{"compound": "Si–O–Si(NH) dimer capped with fluorine on the left and hydrogen on the right", "method": "Quantum ESPRESSO (PBE, equivalent core)", "O 1s shift [eV]": -0.38, "Si 2p shift of the right atom [eV]": 1.40}
{"compound": "H2N–Si–O–Si(O)–OCH3 surface dimer under +2% strain", "method": "r²SCAN ΔSCF with a full core hole", "O 1s shift [eV]": 0.28, "Si 2p shift of the left atom [eV]": 1.33, "Si 2p shift of the right atom [eV]": 2.08}
{"compound": "H3CO–Si–CH2–Si–H dimer under +1.5% strain", "method": "VASP (PBE, half hole)", "O 1s shift [eV]": -0.11, "Si 2p shift of the left atom [eV]": 1.12}
{"compound": "HO–Si(NH)–NH–Si–SH dimers at +1.5% strain", "method": "Quantum ESPRESSO (PBE, equivalent core)", "O 1s shift [eV]": -0.05, "Si 2p shift of the right atom [eV]": 1.18}
{"compound": "sulfur-bridged silicon dimer with HO– (left) and –OH (right) terminations at a strain of +0.5%", "method": "VASP (PBE, initial state)", "O 1s shift [eV]": 0.36}
{"compound": "+1%-strained H3CO–Si(O)(O)–O–Si–CCH dimer surface", "method": "VASP (PBE, half hole)", "O 1s shift [eV]": 0.60, "Si 2p shift of the right atom [eV]": 1.43}
{"compound": "F–Si(O)–O–Si–OH dimer", "method": "Quantum ESPRESSO (PBE, equivalent core)", "O 1s shift [eV]": 0.18, "Si 2p shift of the left atom [eV]": 2.45, "Si 2p shift of the right atom [eV]": 1.76}
{"compound": "Cl–Si–O–Si(CH2)(O)–F dimers at +2% strain", "method": "VASP (PBE, half hole)", "O 1s shift [eV]": -0.57, "Si 2p shift of the right atom [eV]": 2.99}
{"compound": "oxygen-bridged dimer F-Si(O)-O-Si-CH3 strained by +1%", "method": "VASP (PBE, half hole)", "O 1s shift [eV]": -0.86, "Si 2p shift of the left atom [eV]": 2.30, "Si 2p shift of the right atom [eV]": 1.12}
{"compound": "Si(O)–O–Si dimer capped with H2N on the left and F on the right (+0.5% strain)", "method": "VASP (PBE, half hole)", "O 1s shift [eV]": -0.67, "Si 2p shift of the right atom [eV]": 2.01}
{"compound": "dimer-reconstructed surface with H–Si–Si(O)(O)–OH units", "method": "VASP (PBE, initial state)", "O 1s shift [eV]": -0.04, "Si 2p shift of the left atom [eV]": -0.08, "Si 2p shift of the right atom [eV]": 1.51}
{"compound": "F–Si–O–Si–CH3 dimers at +1% strain", "method": "r²SCAN ΔSCF with a full core hole", "O 1s shift [eV]": -0.82, "Si 2p shift of the left atom [eV]": 1.77, "Si 2p shift of the right atom [eV]": 1.04}
{"compound": "surface made up of H2N–Si–O–Si–Cl dimer units", "method": "r²SCAN ΔSCF with a full core hole", "O 1s shift [eV]": -0.87, "Si 2p shift of the left atom [eV]": 1.18, "Si 2p shift of the right atom [eV]": 1.75}
{"compound": "HO–Si(O)–S–Si(O)(O)–NH2 dimers at +0.5% strain", "method": "VASP (PBE, half hole)", "O 1s shift [eV]": -0.61, "Si 2p shift of the right atom [eV]": 2.81}
{"compound": "surface of HO–Si(NH)–NH–Si–NH2 dimers strained by −1%", "method": "VASP (PBE, half hole)", "O 1s shift [eV]": 0.63, "Si 2p shift of the right atom [eV]": 1.30}
{"compound": "dimerized HO–Si(O)(O)–Si–SH surface", "method": "r²SCAN ΔSCF with a full core hole", "O 1s shift [eV]": 0.46, "Si 2p shift of the left atom [eV]": 2.54, "Si 2p shift of the right atom [eV]": 0.75}
{"compound": "+0.5%-strained HO–Si(O)–O–Si–PH2 dimer surface", "method": "Quantum ESPRESSO (PBE, equivalent core)", "O 1s shift [eV]": 0.03, "Si 2p shift of the right atom [eV]": 1.29}
{"compound": "+1.5%-strained H3C–Si(NH)–O–Si–OCH3 dimer surface", "method": "VASP (PBE, initial state)", "O 1s shift [eV]": 0.24, "Si 2p shift of the left atom [eV]": 0.30}
{"compound": "H3CO–Si(O)(O)–Si–OH dimers at +1% strain", "method": "VASP (PBE, half hole)", "O 1s shift [eV]": 0.41, "Si 2p shift of the left atom [eV]": 2.54}
{"compound": "Si(NH)–O–Si dimer capped with HO on the left and H on the right (+1.5% strain)", "method": "Quantum ESPRESSO (PBE, equivalent core)", "O 1s shift [eV]": 0.35, "Si 2p shift of the right atom [eV]": 1.22}
{"compound": "H2N–Si–NH–Si(O)(O)–CH3 dimer configuration (strain = −1%)", "method": "Quantum ESPRESSO (PBE, equivalent core)", "O 1s shift [eV]": 0.00, "Si 2p shift of the right atom [eV]": 3.40}
{"compound": "H3C–Si–CH2–Si–OH surface dimer under +1.5% strain", "method": "VASP (PBE, half hole)", "O 1s shift [eV]": -0.04, "Si 2p shift of the left atom [eV]": 0.64}
{"compound": "HO–Si(O)–Si(O)–SH dimers at +0.5% strain", "method": "VASP (PBE, initial state)", "O 1s shift [eV]": -0.43, "Si 2p shift of the right atom [eV]": 0.42}